Crystal & Functional & Remark & Result \\
\hline
amorphous Si66B27Ba7 oxynitride with 19% N & r²SCAN+rVV10 & a learned potential made the glass & density 2.558 g/cm³; Young's modulus 69.7 GPa; mean coordination of the cations 3.96; mean bond length 1.762 Å; formation energy -2.48 eV/atom \\
amorphous Ta66Ti34 oxide & r²SCAN+rVV10 & a learned potential made the glass & density 6.622 g/cm³; Young's modulus 101 GPa; mean coordination of the cations 5.65; mean bond length 1.956 Å; formation energy -3.10 eV/atom \\
amorphous hafnium zirconium magnesium oxide (Zr/(Hf+Zr+Mg) = 0.28, Mg/(Hf+Zr+Mg) = 0.24) & r²SCAN+rVV10 & a learned potential made the glass & density 7.201 g/cm³; Young's modulus 145 GPa; mean coordination of the cations 6.07; mean bond length 2.103 Å; formation energy -3.57 eV/atom \\
amorphous tantalum silicon germanium oxide (Si/(Ta+Si+Ge) = 0.14, Ge/(Ta+Si+Ge) = 0.12) & r²SCAN+rVV10 & a learned potential made the glass & density 6.407 g/cm³; Young's modulus 80.2 GPa; mean coordination of the cations 5.15; mean bond length 1.889 Å; formation energy -2.87 eV/atom \\
amorphous Sn77Ga12Si11 oxide & r²SCAN+rVV10 & a learned potential made the glass & density 6.002 g/cm³; Young's modulus 117 GPa; mean coordination of the cations 5.53; mean bond length 2.013 Å; formation energy -1.89 eV/atom \\
a-Se-As (11 at.% As, balance Se) & r²SCAN+rVV10 & a learned potential made the glass & density 4.228 g/cm³; Young's modulus 12.7 GPa; mean coordination 2.11; mean bond length 2.377 Å; formation energy 0.0595 eV/atom \\
a-Se-Si-Ga (10 at.% Si and 7 at.% Ga, balance Se) & a learned potential & - & density 3.905 g/cm³; number density 32.11 atoms/nm³; mean coordination 2.369 \\
amorphous Co60B20Ti20 & r2SCAN meta-GGA & a learned potential made the glass & density 7.345 g/cm³; mean coordination 12.1; mean bond length 2.477 Å; formation energy -0.169 eV/atom \\